First-principles data

Crystal & Symmetry & System & Theory & Result \\
\hline
white tin (Sn) & - & - & optB86b-vdW & electronic density of states near the Fermi level (within about 0.2 eV) 0.481 states/eV per atom; ⟨v$_{F}$⟩ 12.53 10⁵ m/s; direction-averaged Drude plasma frequency 8.949 eV; Drude plasma frequency for light polarized in the basal plane 9.263 eV; Drude plasma frequency for light polarized along c 8.284 eV; orientationally averaged ρλ figure of merit 8.447 10⁻¹⁶ Ω m² \\
AgV$_{3}$ & Cmmm, orthorhombic & same cell size and shape as V$_{3}$Zn & r²SCAN & electronic density of states near the Fermi level (within about 0.2 eV) 0.867 states/eV per atom; ⟨v$_{F}$⟩ 3.295 10⁵ m/s; direction-averaged Drude plasma frequency 5.232 eV; orientationally averaged ρλ figure of merit 8.112 10⁻¹⁶ Ω m² \\
Al$_{5}$MoSc$_{2}$ & I4mm, tetragonal & - & AM05 & electronic density of states near the Fermi level (within about 0.2 eV) 0.480 states/eV per atom \\
Sc$_{2}$TeS & P6$_{3}$/mmc, hexagonal & (0001) biaxial strain, ε = -2.4% & HSE06 & electronic density of states near the Fermi level (within about 0.2 eV) 0.206 states/eV per atom; energy difference ΔE with respect to the unstrained lattice 11.70 meV/atom; ⟨σ$_{∥}$⟩ (tension positive) -3.814 GPa \\
RuNb$_{3}$ & Fm-3m, cubic & - & r2SCAN+SOC & electronic density of states near the Fermi level (within about 0.2 eV) 0.569 states/eV per atom; ⟨v$_{F}$⟩ 5.343 10⁵ m/s \\
Zr$_{2}$MgC & P6$_{3}$/mmc, hexagonal & - & PBEsol & electronic density of states near the Fermi level (within about 0.2 eV) 0.764 states/eV per atom; elastic constant C$_{11}$ 199.4 GPa; elastic constant C$_{12}$ 75.70 GPa; elastic constant C$_{13}$ 33.59 GPa; elastic constant C$_{33}$ 156.7 GPa; elastic constant C$_{44}$ -3.20 GPa \\
Nb$_{2}$SrBaO$_{6}$ & Fm-3m, cubic & P = 10 GPa & HISS & electronic density of states near the Fermi level (within about 0.2 eV) 0.191 states/eV per atom \\
MoSi2-type Au2Al & I4/mmm & +1% biaxial strain in the (001) plane, other dimensions held & SOGGA & electronic density of states near the Fermi level (within about 0.2 eV) 0.244 states/eV per atom; ⟨v$_{F}$⟩ 11.37 10⁵ m/s; energy difference ΔE with respect to the unstrained lattice 3.210 meV/atom; ⟨σ$_{∥}$⟩ (tension positive) 3.128 GPa \\